Computed values

InF3(01-12), ligand transfer F* + SiCl4 → Cl* + SiFCl3, which hands Cl to a top In atom (originally bonded to 6 F; already with 1 Cl in place of as many F), 1.17 nm² cell by RPBE//r2SCAN+rVV10 (remark: r2SCAN+rVV10 missed its lab check on barriers; a lower path may exist) -> forward activation barrier starting from the adsorbed reactant 1.01 eV, ETS relative to the separated reactants 1.41 eV
(2×1)-reconstructed Si0.5Ge0.5(100) surface with each dimer atom terminated by one chlorine atom, etch step (*GeCl)(*Si)2SiCl + HCl(g) → (*GeCl)(*Si)SiCl2 + *SiH (HCl breaking the Si-Si back bond), silicon atom with starting bonds of 2.05 Å to chlorine, 2.34 and 2.36 Å to silicon and 2.47 Å to germanium, losing the 2.36 Å bond, 1.22 nm² simulation cell by rev-vdW-DF2//r2SCAN+rVV10 (remark: r2SCAN+rVV10 missed its lab check on barriers; one random arrangement of the alloy) -> E(TS) − E(adsorbed reactants) 1.47 eV, ETS (relative to separated reactants) 1.32 eV, Ea,rev 1.40 eV, overall activation barrier ΔE‡ (largest uphill difference between any state and a subsequent one) 1.47 eV
a-InZnO (In:Zn = 5:1), O atom (bonded to 4 In at 2.14 to 2.21 Å), quenched, defect-free, sample ID 5 by r2SCAN with semicore states (remark: such values missed their lab check; a learned potential made the glass) -> C_Q(¹⁷O) 2.67 MHz
single H atom on suspended graphene containing a double vacancy by r2SCAN+rVV10 (remark: r2SCAN+rVV10 missed the one such barrier measured) -> energy of the penetration transition state with respect to the isolated atom -2.30 eV, energy relative to ½ H2 at the transition state for passing through 0.03 eV, ETS for crossing the sheet vs an adatom on the pristine sheet -1.44 eV
reaction Sc(N(CH3)2)3(g) + 6 [AlH(CH3)2]2(g) → Al3Sc(s) + 9 Al(CH3)3(g) + 3 HCN(g) + 9 H2(g) by CCSD(T) with measured sublimation enthalpies and rev-vdW-DF2's formation energy of the solid -> ΔH_298K for the reaction 7.08 eV
the reaction Zr(CH3)Cp2* → ZrCp2* + CH3* on Si-terminated ZrSi2(021) (axes c < a < b) by harmonic transition-state theory on r2SCAN+rVV10//rev-vdW-DF2 (remark: the same calculation in rev-vdW-DF2 missed its lab check on barriers) -> log10(kf/s⁻¹) at 200 °C 5.9, log10(kf/s⁻¹) at 300 °C 7.1, log10(kf/s⁻¹) at 400 °C 8.0, log10 of the reverse reaction rate per site in s⁻¹ at unit coverages and 300 °C -3.6
HfSiO4 on Si(001), Hf atom (bonded to 4 O at 1.92 to 2.27 Å and 1 Si at 2.81 Å; 2.0 Å from the defect's centre; 1.6 Å into the amorphous HfSiO4 from the interface) at an O vacancy (charge 0; 2.8 Å into the amorphous HfSiO4 from the interface) in a stack by HSE06 ΔSCF (remark: atoms' shifts narrowly missed their lab check; one small model of the interface; includes a wider rearrangement of the stack; atoms move off their sites; the frozen core made Hf's shifts 21% too large in test molecules) -> Hf 4f core-level shift (CLS) referenced to the same atom in the defect-free cell -0.64 eV
HCHO(ads) → HCO(ads) + H(ads) on Rh(111) at a F precoverage of 11.9 nm⁻², periodic surface cell of 1.01 square nanometres by harmonic transition-state theory on optB88-vdW//rev-vdW-DF2 (remark: the same calculation in rev-vdW-DF2 missed its lab check on clean surfaces' barriers; the barrier may be too high, as the path starts above the reactants' lowest state; any barrier to entering the layer is left out; only an estimate, as no saddle converged) -> log10 of the unblocked reaction probability per gas-surface encounter at 300 °C (no blocking by the layer) -5.0